Computed values

## Nb4SnAuC2 in C2/m
PBEsol results
formation energy from the elements: -0.56 eV/atom

## CaLaAuZn in F-43m
PET-OMAD-S (machine-learned potential) results
formation energy from the elements: -0.57 eV/atom